Computed values

With r2SCAN+rVV10, we obtain for Sr2Pd6Sb (strontium palladium antimonide) [C2/m] a formation energy from the elements of -0.60 eV atom⁻¹.
With r2SCAN, we obtain for a (101) slab of AgCd2AlSe4 (silver cadmium aluminum selenide) [I-42m] a surface energy per unit area of 0.40 J/m².
Calculations on LaCrTeO6 [P-31c] with r2SCAN+U yield a K_0 of 147 GPa.
With r2SCAN, we obtain for an eta-Hf3N2(0001) slab [R-3m] a surface energy per unit area of 2.63 J/m².